DFT-LDA predicts that yttrium niobate (YNbO4) in P2/c has a direction-averaged hole mass m_h (harmonic mean) of 1.732 m0. DFT (PBEsol) predicts that CaLa2Zn in P4/mmm has a density of electronic states g(E) within roughly 0.4 eV on either side of the Fermi level of 1.225 states/eV per atom. DFT (r2SCAN) gives Ag2 Dy1 In1 in Fm-3m a density of electronic states g(E) within roughly 0.2 eV on either side of the Fermi level of 2.162 states/eV per atom, a mean Fermi speed of 1.430 10⁵ m/s, a spin polarization near the Fermi level of -83.21 % and a maximum spin magnetic moment on a single atom of 4.653 Bohr magnetons. WC predicts that Ru_Rh (site 1 of 2) in Co1 La8 Rh5 in I-4 (1-in-10 replacement) (remark: doubtful: it includes the strain energy of another functional's geometry) has a substitutional energy of 1.24 eV. MACE-MPA-0 (machine-learned potential) gives Cd1 Ir8 Mg5 Si2 in Amm2 a Debye temperature from elastic constants of 332.5 K. HSE12s predicts that Bi1 Ca1 I6 K1 (11-20) in P312 (15.8 Å thick film) has a calculated minimum direct band gap of 2.933 eV. DFT (PBEsol) predicts that the (100) surface of Pt4Cu5Ge in P-1 (8.5 Å film) has an E_vac − E_F of 4.99 eV. hybrid DFT (HSE06) gives Cs2 H4 Pd1 in P42/mnm (remark: doubtful: it includes the strain energy of another functional's geometry) a formation energy per atom of -0.36 eV/atom. DFT (PBEsol) predicts that Fr1 H3 K2 (11-20) in P-3m1 (6.2 Å thick film) has a surface energy γ of 0.26 J/m². DFT (r2SCAN) gives Co4 P2 Zr1 in P42/mnm a density of electronic states g(E) within roughly 0.4 eV on either side of the Fermi level of 0.791 states/eV per atom, a spin polarization near the Fermi level of -27.99 % and a maximum spin magnetic moment on a single atom of 1.094 Bohr magnetons. HSE06+BSE gives the (001) surface of HgP2 in P43212 (4.9 Å film) an E_b^exc of the direct-exciton ground state of 0.710 eV and a lowest optically allowed excitonic transition energy of 1.423 eV. r²SCAN-L predicts that Al3 Fe2 Si1 in Fd-3m has a formation energy per atom of -0.33 eV/atom.